We ran r2SCAN+SOC on CoNi3 (I4/mmm) and found that its magnetic anisotropy constant is 0.78 MJ/m³, its magnetic anisotropy energy is 0.051 meV per magnetic atom, its magnetic anisotropy field is 1.8 T, its magnetic hardness parameter is 0.90 and its bound on the energy product is 239 kJ/m³.
We ran r2SCAN meta-GGA on YHgTl (P-3m1) and found that its field gradient Vzz (Hg) is 28.5 ×10²¹ V/m², its field gradient's asymmetry (Hg) is 0.00, its quadrupole coupling size (Hg) is 267 MHz and its highest NQR line (Hg) is 134 MHz.
We ran r2SCAN meta-GGA on Fe7CoN2 (Fm-3m) and found that its shear modulus is 25.1 GPa, its Young's modulus is 72.4 GPa and its universal anisotropy index is 3.0.
We ran r2SCAN+U on RbCr3O8 (C2/m) (at 300 K) and found that its four phonon percent of heat carrying phonons scattering is 11 and its tunnelling percent of conductivity is 13.
When M'-GdTaO4 is calculated with r2SCAN+SOC, the orbital moments (spins along b, Gd) is 0.015 μB and the orbital moments (spins along [1 0 0.07], Gd) is 0.014 μB.
When Al0.9Si0.1N1.03/gallium nitride is calculated with r2SCAN meta-GGA (remark: a learned potential made the glass), the insulator density is 3.076 g/cm³ and the insulator's optical permittivity is 4.421.
When TaFe6P4 (P-6m2) is calculated with r2SCAN+SOC, the magnetic anisotropy constant is -1.46 MJ/m³ and the magnetic anisotropy energy is -0.19 meV per magnetic atom.
When Cu2HgO (I41/amd) is calculated with r2SCAN meta-GGA, the quadrupole coupling size (Hg) is 74.3 MHz and the highest NQR line (Hg) is 37.2 MHz.
We ran r2SCAN+SOC on YTi (Pbcm) and found that its magnetic anisotropy constant is 0.031 MJ/m³ and its magnetic anisotropy energy is 0.0099 meV per magnetic atom.
We ran r2SCAN+SOC on RbNdTe2 (R-3m) and found that its undoped Seebeck coefficient (a, 600 K) is 66 μV/K and its undoped Seebeck coefficient (c, 600 K) is -747 μV/K.
We ran r2SCAN meta-GGA on Pd7Ag4Au (P-1) and found that its field gradient Vzz (Au) is 3.54 ×10²¹ V/m², its field gradient's asymmetry (Au) is 0.43, its quadrupole coupling size (Au) is 46.9 MHz and its highest NQR line (Au) is 24.1 MHz.
When Li2B3O4F3 (P212121) (at 300 K) is calculated with r2SCAN meta-GGA, the four phonon percent of heat carrying phonons scattering is 11 and the tunnelling percent of conductivity is 33.
We ran r2SCAN with hybrid band edges on amorphous Nb0.9Ga0.1O2.4 on monolayer WS2 (remark: a learned potential made the glass; this method failed its lab check) and found that its electron barrier is -0.157 eV and its hole barrier is 3.027 eV.
We ran r2SCAN+SOC on mobile electrons in Ba3Bi2Te2S4 (R-3m) (remark: The undoped crystal's own electrons and holes change the coefficient by 10 μV/K or more up to 10¹⁸ per cm³ at 600 K and up to 10¹⁹ at 900 K, and the second set's often at heavier doping and lower temperature too. Those values hang on the gap, and on giving electrons and holes the same relaxation time. r2SCAN usually makes a gap too narrow. HSE06 gives these bands a gap of 0.33 eV) and found that its highest power factor over relaxation time (300 K) is 2.3 ×10¹⁰ W/(m K² s), its highest power factor over relaxation time (600 K) is 5.1 ×10¹⁰ W/(m K² s) and its highest power factor over relaxation time (900 K) is 8.6 ×10¹⁰ W/(m K² s).
We ran r2SCAN meta-GGA on Ti2TaMo (F-43m) and found that its universal anisotropy index is 0.28.
We ran r2SCAN meta-GGA on Cu2Fe2Ge4O13 (P21/m) and found that its mean spins with what they induce (Cu) is 0.94 μB and its mean spins with what they induce (Fe) is 4.93 μB.